HSE run on rhombohedral BaTiO3 in R3m, As on O's site (remark: a charge may not be stable; the host's gap is unsure; not checked against measurements) finished: ε(+1/0) − E_v = 2.78 eV, E_c − ε(+1/0) = 1.51 eV, ε(0/-1) − E_v = 2.91 eV, E_c − ε(0/-1) = 1.38 eV